First-principles data

| crystal | space group | functional | remark | formation energy [eV/atom] |
|---|---|---|---|---|
| Al4BAs4Sb | R3m | r²SCAN | - | -0.26 |
| K2InBiI6 | R3 | PET-OMAD-S (machine-learned potential) | - | -0.99 |
| AuNiSn4 | I-4m2 | r²SCAN | - | 0.11 |
| CaSb2O6 | P4/mmm | GGA-PBEsol | - | -1.84 |
| Y2BiO2 | I4/mmm | revTPSS | doubtful: it includes the strain energy of another functional's geometry | -2.77 |
| ZrTaMo4 | Cmmm | AM05 | doubtful: it includes the strain energy of another functional's geometry | -0.10 |
| TlGaF6 | R-3 | HSE | - | -2.32 |
| CaCoPt2Ga4 | R-3m | MS-B86bl | doubtful: it includes the strain energy of another functional's geometry | -0.60 |